crystal & space group & theory & remark & result & lab value \\
\hline
BaSrIrGa & #160 & PET-OMAD-S (machine-learned potential) & - & c11 59.79 GPa; c12 33.99 GPa; c13 -0.01 GPa; c33 -0.05 GPa; c44 -0.03 GPa & - \\
Rh2ZnGe & #123 & SevenNet-l3i5 (machine-learned potential) & - & c11 148.9 GPa; c12 180.2 GPa; c13 165.2 GPa; c33 249.4 GPa; c44 -0.69 GPa & - \\
RbCl3 & R-3m & PET-OMAD-S (machine-learned potential) & - & c11 14.17 GPa; c12 10.42 GPa; c13 7.93 GPa; c33 18.35 GPa; c44 0.29 GPa & - \\
Ba2CuZn & #194 & SevenNet-l3i5 (machine-learned potential) & - & c11 34.05 GPa; c12 7.50 GPa; c13 0.09 GPa; c33 0.55 GPa; c44 -0.03 GPa & - \\
Fe4CoPt3 & #139 & EAM (force field) & - & c11 254.6 GPa; c12 167.5 GPa; c13 185.2 GPa; c33 157.3 GPa; c44 90.19 GPa & - \\
Pd3Au2In2Sn & #160 & PET-OMAD-S (machine-learned potential) & - & c11 138.9 GPa; c12 138.9 GPa; c13 89.30 GPa; c33 84.47 GPa; c44 11.38 GPa & - \\
ScVO3 & R-3 & CHGNet 0.3.0 (machine-learned potential) & - & c11 190.1 GPa; c12 140.3 GPa; c13 113.0 GPa; c33 187.1 GPa; c44 4.93 GPa & - \\
barium chromate(VI) & #141 & AM05 & - & c11 90.77 GPa; c12 12.11 GPa; c13 33.98 GPa; c33 161.2 GPa; c44 16.82 GPa & - \\
Ag3Ga2 & #148 & PET-MAD-S 1.6 (machine-learned potential) & - & c11 93.97 GPa; c12 71.29 GPa; c13 62.79 GPa; c33 79.85 GPa; c44 -2.51 GPa & - \\
Lu4C3 & #220 & PET-OMat-S (machine-learned potential) & - & c11 67.62 GPa; c12 118.1 GPa; c44 49.35 GPa; largest normal-mode wavenumber at the simulation cell's Brillouin-zone center 535.7 1/cm & - \\
MnCo5Zn2 & #139 & SevenNet-l3i5 (machine-learned potential) & - & c11 202.4 GPa; c12 -18.31 GPa; c13 92.30 GPa; c33 136.8 GPa; c44 116.2 GPa & - \\
Hf7Ta & #229 & HISS & doubtful: the cell is unstable against strain in DFT & c11 27.60 GPa; c12 143.9 GPa; c44 65.15 GPa & - \\
LaAuZnAs2 & #156 & DFT-PBEsol & doubtful: the cell is unstable against strain in DFT & c11 141.2 GPa; c12 51.99 GPa; c13 46.85 GPa; c33 129.5 GPa; c44 -41.53 GPa & - \\
CaHgBr2 & R-3m & PET-OMat-S (machine-learned potential) & - & c11 18.16 GPa; c12 3.90 GPa; c13 0.52 GPa; c33 2.47 GPa; c44 0.12 GPa & - \\
barium indium oxide & #123 & SevenNet-0 (machine-learned potential) & - & c11 136.5 GPa; c12 139.1 GPa; c13 58.66 GPa; c33 123.1 GPa; c44 35.49 GPa & - \\
hexagonal strontium nickelate & #194 & DFT-HSE06 & doubtful: the cell is unstable against strain in DFT & c11 185.9 GPa; c12 61.80 GPa; c13 36.45 GPa; c33 303.3 GPa; c44 -17.39 GPa & - \\
AgBSe2 & #122 & PET-MAD-S 1.6+D3(BJ) (machine-learned potential) & doubtful: the cell is unstable against strain in DFT & c11 112.5 GPa; c12 64.47 GPa; c13 63.52 GPa; c33 77.65 GPa; c44 -24.06 GPa & - \\
SnHg3Se4 & #121 & DFT-PBEsol & doubtful: the cell is unstable against strain in DFT & c11 51.04 GPa; c12 44.51 GPa; c13 42.48 GPa; c33 53.08 GPa; c44 -7.28 GPa & - \\
chalcopyrite AGS & - & DFT-r2SCAN & - & c11 91.29 GPa; c12 59.95 GPa; c13 60.26 GPa; c33 80.21 GPa & C11 = 87.9 GPa (tetragonal, single crystal, 298 K), C12 = 58.4 GPa (tetragonal, single crystal, 298 K), C13 = 59.2 GPa (tetragonal, single crystal, 298 K), C33 = 75.8 GPa (chalcopyrite, Brillouin scattering) \\
KRb2TiCl6 & #148 & DFT-PBEsol & - & c11 29.08 GPa; c12 16.30 GPa; c13 11.83 GPa; c33 23.48 GPa; c44 3.30 GPa; largest normal-mode wavenumber at the simulation cell's Brillouin-zone center 298.4 1/cm & - \\
Pb3Nb2O8 & #166 & MACE-MPA-0 (machine-learned potential) & - & c11 87.88 GPa; c12 61.66 GPa; c13 70.86 GPa; c33 179.6 GPa; c44 -3.39 GPa; largest normal-mode wavenumber at the simulation cell's Brillouin-zone center 815.9 1/cm & - \\
NaNbRhIn & #216 & SevenNet-l3i5 (machine-learned potential) & - & c11 152.8 GPa; c12 129.8 GPa; c44 -15.61 GPa & - \\
Pd2CuAl3 & #164 & EAM (force field) & - & c11 94.77 GPa; c12 66.87 GPa; c13 49.63 GPa; c33 139.3 GPa; c44 -5.05 GPa & - \\
RuAl8 & #139 & DFT-PBEsol & doubtful: the cell is unstable against strain in DFT & c11 107.3 GPa; c12 125.2 GPa; c13 86.69 GPa; c33 155.1 GPa; c44 15.20 GPa & - \\